Q: What does r²SCAN+rVV10 with PBEsol's Born charges and ε∞ give for anatase-type TiO2 with Ti-site co-doping by 2 Mg and 4 Sb per 12 formula units (lowest arrangement found, stress-free, space group P-1, the ideal anatase cell's axes a ≤ b, single domain at 0 K and fixed strain) (remark: this method missed its lab check)?
A: The lowest principal static dielectric constant is 13.4, the median eigenvalue of the static permittivity tensor ε_s is 19.8 and the static dielectric constant ε_s (largest principal component) is 31.2.

Task: estimate the r2SCAN meta-GGA result for α-Ga2O3 (R-3c) with H on 2.08% of the O sites (1.3×10²¹ cm⁻³) (periodic array of neutral dopants, at the undoped r2SCAN lattice, no spin-orbit coupling) (remark: not checked against measurements).
Answer: Fermi level relative to the conduction band minimum of the undoped host at the same electron concentration with a jellium background 1.284 eV

Task: estimate the RPBE result for a Si dangling bond (backed by two Si and one Ge) near the interface of SiO2 on Si0.5Ge0.5(001) strained to Si (0.8 Å into the Si0.5Ge0.5 from interface 2, total charge 0, reaction: Si• + HCl → Si-Cl + H) (remark: one path at one site in one model; the released atom ends up bonded, not free; not checked against measurements).
Answer: initial-state energy relative to the isolated neutral dangling bond and gas-phase HCl 1.95 eV and final-state energy on the reaction path, measured from the unreacted neutral dangling bond and isolated HCl 1.00 eV

Q: What does HSE06 hybrid DFT give for Ti_Y in cubic O3Y2 (charge +2, spin 1/2, on the Y site with 6 O at a mean 2.28 Å, about C1 symmetry, nucleus: O with 1 Ti at 1.94 Å and 3 Y at 2.41 to 2.51 Å, 2.98 Å from the atom with the most spin)?
A: The ¹⁷O isotropic hyperfine coupling constant is -4.42 MHz, the ¹⁷O anisotropic hfi parameter (A∥ − a)/2 is -5.26 MHz, the quadrupolar coupling constant χ of oxygen-17 is 2.08 MHz, the asymmetry parameter η is 0.71, the atomic spin population (Voronoi partitioning) is 0.029 electrons and the integrated s spin density inside the atomic PAW sphere is 0.001 electrons.

Task: estimate the transition-state theory on HSE06-D3(BJ)//r²SCAN+rVV10 result for the reaction C3H7* → H* + C3H6(g) (β-hydride elimination; the group's β H atom goes to the Ge atom that bore the alkyl) at the two atoms of one dimer (Ge-C3H7 and Ge-H) on otherwise H-saturated Ge(001)(2×1) (2.56 nm² cell) (remark: not checked against measurements).
Answer: base-10 logarithm of the barrier-crossing rate constant in s⁻¹ at 300 °C -14.7, base-10 logarithm of the barrier-crossing rate constant in s⁻¹ at 400 °C -10.5 and base-10 logarithm of the barrier-crossing rate constant in s⁻¹ at 500 °C -7.3

Task: estimate the rev-vdW-DF2 result for the band of the Si-O stretch of OH bonded to Si (mixed with the bend of OH bonded to two Zn; one mode per cell) at the reacting site after the step O-SiH2(NEt2)* + H2O → O-SiH2(OH)* + HNEt2 (earlier: SiH2(NEt2)2 binds at O-H and loses NEt2 as HNEt2) on amorphous InGaZnO4 surface carrying 6.9 × 10¹⁴ OH/cm² (1.2 nm² cell) (remark: not checked against measurements; one small patch, and a learned potential made the glass; the product may have lower forms).
Answer: IR intensity per cell with the field normal to the surface 9.0 km/mol

Q: What does r2SCAN meta-GGA give for a Zn atom (bonded to 4 O; 2.59 Å from the defect) at interstitial H (charge +1; as a hydroxyl; nearest metals Ga at 2.5 Å, Zn at 2.6 Å, Ga at 2.7 Å, In at 2.7 Å and In at 2.8 Å) in amorphous In-Ga-Zn oxide (In:Ga:Zn = 1:1:2) (remark: not checked against measurements; a learned potential made the glass; includes a lasting rearrangement of the glass; without the cell's charged background, about 0.2 eV higher per unit of positive charge; with the core hole its sign may differ)?
A: The initial-state Zn 1s core-level shift (CLS) from the mean Zn binding energy in the defect-free film is 0.33 eV and the initial-state chemical shift of the Zn 1s XPS binding energy from the same atom's defect-free value is -0.19 eV.

Task: estimate the rev-vdW-DF2 result for solid FeTi2(OiPr)9Cl (molecular crystal, space group P-1, 2 formula units per primitive cell, an ordered model of a disordered crystal).
Answer: mean Fe-Cl bond length 2.231 Å, mean Ti-O bond length 1.994 Å, mean Fe-O bond length 2.112 Å, mean bridged Fe-Ti distance 2.995 Å, mean Ti–Ti distance across the bridging ligands 3.076 Å and nearest H–H distance between neighbouring molecules 2.16 Å

Q: What does LAK with a full core hole on r²SCAN geometries give for an O atom (neighbours Ga at 1.84 Å (which has 4 O), Ga at 1.90 Å (4 O), Ga at 1.93 Å (4 O); 3.87 Å from the defect) at an O vacancy (charge +2; the missing O was bonded to 2 In and 1 Ga; nearest metals Ga at 2.2 Å, In at 2.5 Å, Ga at 2.5 Å, In at 2.9 Å and In at 3.5 Å) in amorphous In-Ga oxide (In:Ga = 1:2) (1 eV broadening, energy scale calibrated to ZnO's measured peak) (remark: not checked against measurements; a learned potential made the glass)?
A: The oxygen K-edge photoabsorption cross section at peak 1 of 2 is 1.43 Mb and the O K-edge XANES peak height (absolute cross section, 2nd of 2 peaks) is 0.87 Mb.

Q: What does RPBE at r²SCAN's lattice give for a H_i-Mg_Al pair in rhombohedral perovskite AlLaO3 (charge -2, C1 symmetry, local vibrational mode: the 3rd highest of 3) (remark: may depend on the cell's size and k-points)?
A: The vibrational frequency in the harmonic approximation is 1087 cm-1.

Q: What does LAK on r²SCAN geometries give for β-Ga2O3 (C2/m) with substitutional Se_Ga at a concentration of 1.6×10²¹ cm⁻³ (4.17% of Ga sites) (periodic array of neutral dopants, site beside 4 O, at the undoped r2SCAN lattice, site symmetry m, no spin-orbit coupling) (remark: not checked against measurements; another form is close in energy, and other methods may prefer it)?
A: The calculated centroid of the second-lowest minority-spin impurity band in the band gap, measured from the valence band maximum is 3.38 eV, the calculated energy of the bottom of the second-lowest minority-spin in-gap impurity band above the valence-band maximum is 3.34 eV, the calculated upper edge of the second-lowest minority-channel impurity band within the gap, above the valence-band edge is 3.41 eV, the filling of the second-lowest minority-spin dopant-induced band in the gap is 0.0 %, the Se share of the second-lowest minority-spin impurity band in the gap is 55 % and the fraction of the second-lowest minority-spin in-gap impurity band localized on the neighbors of Se is 32 %.

Q: What does HSE06 hybrid DFT give for C_O in wurtzite OZn in P63mc, #186 (net spin 0 μB at charge +4 and 1 μB at charge +3) (remark: the same atoms are lower as another defect; one charge is never the lowest (negative U); an unsure charge correction)?
A: The generalized coordinate change ΔQ, charge states +4/+3 is 6.43 amu^½ Å and the ΔR_max between charge states +4 and +3 is 0.40 Å.

Q: What does HSE06 hybrid DFT give for H_i in cuprite (Cu2O) (net spin 0 μB at charge +1 and 1 μB at charge 0, in a metastable form at charge 0) (remark: one vibration describes it poorly; such barriers missed their lab check, and real ones can be far lower)?
A: The classical h⁺ capture barrier (CCD curve crossing, q_initial = 0) is 1.28 eV.

Q: What does finite-field PBEsol give for those unreacted Si-H bonds that were held in place (3 per cell) around the step Si-H* + HfCl4 → Si-HfCl3* + HCl on H-saturated Si0.5Ge0.5(100)-(2×1) with one H per dimerized surface atom (1.2 nm² cell) (remark: not checked against measurements; one random arrangement of the alloy; the product may have lower forms; each bond is taken as a local mode)?
A: The total infrared stretching intensity after the reaction step, polarised perpendicular to the surface is 21 km/mol.

Q: What does RPBE//rev-vdW-DF2 give for the Al(CH3)3* → Al(CH3)2* + CH3* step on a mixed Al/Ni-terminated NiAl(110) slab carrying 1.2 co-adsorbed iPr-amd per nm² (1.64 nm² cell, iPr-amd: N,N'-diisopropylacetamidinate) (remark: this method puts whole depositions too far uphill)?
A: The Δ_rE for separately adsorbed species is -0.65 eV.

Task: estimate the DFT-LDA result for Hf0.5Zr0.5O2:Er (Pca2₁, 6.25% cation-site substitution, 1.56% of O sites vacant for charge balance) ((001) film at 0% biaxial strain, one quasi-random Hf15Zr15Er2O63 cell, uniform polarization reversal through the tetragonal structure) (remark: the same calculation in r2SCAN+rVV10 missed its lab check; real films switch at far lower fields).
Answer: intrinsic switching field from the maximum slope of the energy path, forward 9.9 MV/cm and backward intrinsic coercive field (maximum-slope estimate from the switching path) 7.8 MV/cm